Crystal	Symmetry	Theory	Result
LiTeO2Cl	#11	r2SCAN+rVV10	minimum Te–O interatomic distance 1.84 Å; minimum Li–O interatomic distance 1.98 Å; minimum Li–Cl interatomic distance 2.38 Å
LiThPdIn	F-43m	r2SCAN	minimum Li–In interatomic distance 3.00 Å; minimum Th–Pd interatomic distance 3.00 Å